{"formula": "ordered In0.25Al0.25Ga0.5As0.25Sb0.75", "sg": "Pm", "xc": "LDA", "mixing enthalpy with respect to Pm InAl3AsSb3 and Pm InGa3AsSb3 [meV atom⁻¹]": 1.640}